{"formula": "KSnS₃", "sg": "P1̄", "xc": "DFT-LDA", "E_form [eV atom⁻¹]": -0.8}
{"formula": "L12 CrNi₃", "sg": "Pm3̄m", "xc": "rVV10", "net magnetization [μB/atom]": 0.5}
{"formula": "Hf₄ZnAlN₂", "sg": "P6̄m2", "xc": "GGA-PBEsol", "V/N [Å3/atom]": 15}
{"formula": "LiFeO3", "sg": "R-3", "xc": "r2SCAN meta-GGA", "V/N [Å3/atom]": 9}
{"formula": "MgZn₂S₃", "sg": "I4̄m2", "case": "at p = 1 GPa", "xc": "HSE06 hybrid DFT", "calculated minimum direct band gap [eV]": 3.741}
{"formula": "Sc2ZnSnO6", "sg": "R3", "case": "+2% uniaxial strain along [0001]", "xc": "TASK", "calculated E_gap [eV]": 4.7}
{"formula": "Ta₂NbV₂N₅", "sg": "P3m1", "xc": "PET-OMAD-S (machine-learned potential)", "B_0 [GPa]": 311}
{"formula": "InB₄N₅", "sg": "Imm2", "xc": "DSH", "calculated minimum direct band gap [eV]": 4.133}
{"formula": "KAlSiO4", "sg": "I-4", "xc": "r2SCAN meta-GGA", "remark": "without LO-TO splitting", "maximum zone-center phonon frequency (no LO-TO splitting) [cm-1]": 1036}
{"formula": "YScSe2", "sg": "Cm", "xc": "HSE06 hybrid DFT", "mean density of states in a window of roughly ±0.4 eV centred on E_F [states/eV per atom]": 0.271}
{"formula": "Hf₂PdSb₃", "sg": "P4̄m2", "xc": "vdW-DF2", "V/N [Å3/atom]": 25}
{"formula": "TiAl3", "sg": "Pm-3m", "case": "at 12 GPa", "xc": "r2SCAN meta-GGA", "V/N [Å3/atom]": 14}
{"formula": "Cs₂Te", "sg": "Fm3̄m", "xc": "revM11", "calculated minimum direct band gap [eV]": 5.913, "expt.": "Cs2Te (Pnma): band gap = 3.3 eV"}
{"formula": "B2 SrCd", "xc": "GGA-PBEsol", "cell length a [Å]": 3.975, "mass per unit volume [g cm⁻³]": 5.289, "average nearest-neighbor distance [Å]": 3.442, "expt.": "a = 4.003 Å (cubic)"}
{"formula": "In₃Ga₃As₄Sb₂", "sg": "P3m1", "xc": "GGA-PBEsol", "G_VRH [GPa]": 28.23, "Young's modulus E in the Hill approximation [GPa]": 72.23, "C11 [GPa]": 95.60, "C12 [GPa]": 35.30, "C13 [GPa]": 29.98, "C33 [GPa]": 110.1}
{"formula": "KAgZn₃S₃O", "sg": "Cm", "xc": "HSE06 hybrid DFT", "calculated E_gap [eV]": 1.5}
{"formula": "TlHF₂", "sg": "R3̄m", "xc": "r2SCAN meta-GGA", "V/N [Å3/atom]": 19}
{"formula": "SrCa5S2Se4", "sg": "C2/m", "xc": "rev-vdW-DF2", "remark": "doubtful: it includes the strain energy of another functional's geometry", "enthalpy of mixing ΔH_mix from the Immm end members Sr₃SSe₂ and Ca₃SSe₂ [meV atom⁻¹]": 8.036}
{"formula": "MgZn₂WP₄", "sg": "I4̄2m", "xc": "r2SCAN meta-GGA", "V/N [Å3/atom]": 21}
{"formula": "Y₂ZrP₃", "sg": "I4/mmm", "case": "biaxial ε_∥ = -1%, (001) plane", "xc": "r2SCAN meta-GGA", "cell length a [Å]": 3.881, "lattice parameter c [Å]": 16.61, "mass per unit volume [g cm⁻³]": 4.806, "average nearest-neighbor distance [Å]": 2.714, "shortest center-to-vertex distance in the Zr coordination polyhedron [Å]": 2.684, "maximum first-shell Zr–neighbour separation r_max [Å]": 2.744}
{"formula": "CaAlSiN₃", "sg": "P2₁", "xc": "HSEsol", "electron band mass [m_0]": 0.99}
{"formula": "NaLiBe2Bi2", "sg": "P-3m1", "xc": "r2SCAN meta-GGA", "V/N [Å3/atom]": 21}
{"formula": "FeTl₃", "sg": "P4₂/mnm", "xc": "GGA-PBEsol", "lowest ω_opt(Γ) (< 0 if imaginary) [cm-1]": 21.56}
{"formula": "Sn₃Ge₂S₁₀", "sg": "P3̄m1", "case": "biaxial ε_∥ = -0.8%, (0001) plane", "xc": "DSH", "calculated minimum direct band gap [eV]": 2.184}